DFT results

Task: estimate the r²SCAN+rVV10 result for monoclinic Ba₅SrTe₆ (C2/m).
Answer: vibrational free energy at 50 K 14 meV per atom, vibrational free energy at 100 K 5 meV per atom, vibrational free energy at 200 K -28 meV per atom, vibrational free energy at 298 K -73 meV per atom, vibrational free energy at 600 K -257 meV per atom and vibrational free energy at 1000 K -561 meV per atom

Task: estimate the r²SCAN with spin–orbit coupling result for holes in GeSi2S6 (C2/c).
Answer: Seebeck coefficient at 600 K and a carrier concentration of 1e+18 cm⁻³ 640 uV/K, Seebeck coefficient at 600 K and a carrier concentration of 1e+19 cm⁻³ 442 uV/K, Seebeck coefficient at 600 K and a carrier concentration of 1e+20 cm⁻³ 250 uV/K and Seebeck coefficient at 600 K and a carrier concentration of 1e+21 cm⁻³ 88 uV/K

Task: estimate the r²SCAN with spin–orbit coupling result for free holes in tetragonal La₂ZnTi₂O₈ (P-4m2).
Answer: Seebeck coefficient at 900 K and a carrier concentration of 1e+18 cm⁻³ 825 uV/K, Seebeck coefficient at 900 K and a carrier concentration of 1e+19 cm⁻³ 627 uV/K, Seebeck coefficient at 900 K and a carrier concentration of 1e+20 cm⁻³ 430 uV/K and Seebeck coefficient at 900 K and a carrier concentration of 1e+21 cm⁻³ 240 uV/K

Q: What does HSE06 with spin–orbit coupling give for conduction-band electrons in hexagonal Ba₂Zn₂Sb₂O (P6₃/mmc)?
A: The Seebeck coefficient at 300 K and a carrier concentration of 1e+18 cm⁻³ is -472 uV/K, the Seebeck coefficient at 300 K and a carrier concentration of 1e+19 cm⁻³ is -278 uV/K, the Seebeck coefficient at 300 K and a carrier concentration of 1e+20 cm⁻³ is -108 uV/K and the Seebeck coefficient at 300 K and a carrier concentration of 1e+21 cm⁻³ is -29 uV/K.

Task: estimate the r²SCAN+U+rVV10 result for orthorhombic CoCl₂·H₂O (Pna2₁) (remark: has imaginary modes).
Answer: most negative vibrational frequency of the lattice -23 cm-1, phonon cut-off frequency ν_max 3650 cm-1 and frequency of the highest longitudinal optical (LO) mode at the Γ point 3650 cm-1

Task: estimate the r²SCAN+U result for trigonal CaMnTeO₆ (P312).
Answer: shortest Mn–O bond length 1.91 angstrom, shortest Te–O bond length 1.93 angstrom and shortest Ca–O bond length 2.38 angstrom

Q: What does r²SCAN+rVV10 give for monoclinic PdSiSe₃ (C2/m) (at 300 K)?
A: The lattice thermal conductivity is 8.7 W/(m K), the κ_L (isotopically pure) is 9.2 W/(m K), the lattice contribution to the thermal conductivity with 100 nm grains is 5.6 W/(m K), the lattice heat diffusivity is 5.5 mm²/s, the isochoric volumetric heat capacity is 1.58 MJ/(m³ K) and the heat-capacity-weighted anharmonic phonon linewidth as a percentage of frequency is 0.73.

Q: What does r²SCAN give for Cd2OSe (Pnma) (remark: may be too low, without LO-TO splitting)?
A: The phonon cut-off frequency ν_max is 494 cm-1.